First-principles data

B3S3Cl3 [P63/m], (11-21)-oriented surface
functional: r²SCAN+rVV10
surface energy: 0.10 J/m²

MoHg7As6P6O [P1], (100)-oriented surface
functional: r²SCAN+rVV10
remark: perhaps lowered by a distortion
surface energy: 0.39 J/m²

KErS2 [R-3m], (10-14)-oriented surface
functional: DFT (r2SCAN)
surface energy: 0.45 J/m²

kyanite-type Al2GeO5 [P-1], (010)-oriented surface
functional: DFT (r2SCAN)
surface energy: 1.32 J/m²

Li2SrGeTe4 [I-42m], (001) surface
functional: r²SCAN+rVV10
surface energy: 0.50 J/m²

La4Cu2Te3 [C2/m], (10-3)-oriented surface
functional: DFT (r2SCAN)
surface energy: 0.59 J/m²

Gd8CuGa7O24 [P21/c], (10-1)-oriented surface
functional: DFT (r2SCAN)
surface energy: 1.56 J/m²

Sc2HfGe7Te12 [C2/m], (11-1)-oriented surface
functional: r²SCAN+rVV10
surface energy: 0.44 J/m²

tetragonal DyNbO4, (101)-oriented surface
functional: DFT (r2SCAN)
surface energy: 1.26 J/m²

Ca4BiO6 [R3], (11-20) surface
functional: r²SCAN+rVV10
surface energy: 0.78 J/m²

Ca2ThO3 [P63/mmc], (21-30) surface
functional: DFT (r2SCAN)
surface energy: 0.92 J/m²

Mn2Ta3S6 [C2221], (001)-oriented surface
functional: r²SCAN+rVV10
surface energy: 0.89 J/m²

TaNb4S4 [Pm], (20-5)-oriented surface
functional: DFT (r2SCAN)
surface energy: 1.30 J/m²

SrThO3 [R3c], (10-10) surface
functional: DFT (r2SCAN)
surface energy: 1.22 J/m²

Cs24Sn7As2Te23 [P1], (100)-oriented surface
functional: DFT (r2SCAN)
surface energy: 0.19 J/m²

Ta2FeOsAl2 [Cmcm], (101)-oriented surface
functional: DFT (r2SCAN)
surface energy: 2.50 J/m²

Zn4PS2Cl [I-42m], (101)-oriented surface
functional: DFT (r2SCAN)
surface energy: 0.45 J/m²

ScGa2 [Imma], (001) surface
functional: DFT (r2SCAN)
surface energy: 1.19 J/m²

CaMo3Se4 [P-1], (111)-oriented surface
functional: DFT (r2SCAN)
surface energy: 0.47 J/m²

ZnNiP2S6 [P21], (120)-oriented surface
functional: r²SCAN+rVV10
surface energy: 0.42 J/m²

Ca2Th3Ge3 [P63/mcm], (10-12)-oriented surface
functional: DFT (PBEsol)
surface energy: 0.96 J/m²

ReFeP [Pnma], (011)-oriented surface, spin-unpolarized
functional: DFT (r2SCAN)
surface energy: 2.84 J/m²

ScAl2Te4 [P63mc], (0001)-oriented surface
functional: r²SCAN+rVV10
surface energy: 0.13 J/m²

Ti3Ni2Si3 [Cmcm], (131) surface, no spin
functional: DFT (r2SCAN)
surface energy: 2.05 J/m²